Formula, Space group, System, Theory, Remark, Density of states within about 0.2 eV of the Fermi level [states/eV per atom]
In4GaBi5, R3m, +0.75% biaxial strain in the (0001) plane, PBE+D4, doubtful, 0.138